Calculations on HNMe2 adsorbed on GaN(0001), with H on three in four of the top Ga atoms (molecular adsorption, coverage 0.95 nm⁻²) with r2SCAN+rVV10 (remark: the slab has an unscreened polarization field; a bond of the surface opens) yield a shortest bond from adsorbate N to surface Ga of 2.10 Å, a largest change in C-N bond length on adsorption of 0.033 Å, a largest change in N-H bond length on adsorption of 0.012 Å and a largest change in C-H bond length on adsorption of -0.011 Å.